Task: estimate the HSE06 ΔSCF on r²SCAN+rVV10 geometries result for a surface Zr atom (bonded to 6 O, and to C of the adsorbate; 0.9 Å below the adsorbate-free surface's top heavy atom) beside intact adsorbed AlMe2Cl on ZrO2(-111) (monoclinic, clean surface) (coverage 0.75 per nm²) (remark: its lab check passed, but had no case like this; less sure for a transition metal in a compound).
Answer: Zr 3d5/2 core-level shift with respect to the substrate line 0.18 eV

Task: estimate the r²SCAN ΔSCF on r²SCAN+rVV10 geometries result for a Zr atom (in C12H33N4Zr; bonded to 4 N, and to O of the surface) of reacted Zr(NEtMe)4 (turned into C12H33N4Zr (with H from the slab, on O)) on amorphous Al2O3 bearing 7.2 OH groups per square nanometer (coverage 0.45 per nm²) (remark: not checked against measurements; one small patch, and a learned potential made the glass; the surface is metastable, as it has a lower form; other products may be lower; less sure for a transition metal in a compound).
Answer: core-level Zr 3d5/2 binding-energy shift (relative to Zr bonded to 4 N in gaseous Zr(NEtMe)4) 0.61 eV, initial-state part of the Zr 3d5/2 shift (relative to Zr bonded to 4 N in gaseous Zr(NEtMe)4) 1.15 eV and final-state (screening) part of the Zr 3d5/2 shift (relative to Zr bonded to 4 N in gaseous Zr(NEtMe)4) -0.54 eV